First-principles data

trigonal Al2InNP2 in P3m1, at 16 GPa; r2SCAN meta-GGA; change in cell volume -11.55 %
rhombohedral FeNaS3 in R-3, +2% biaxial strain in the (0001) plane; vdW-DF3-opt1; V/N 18.7 Å³/atom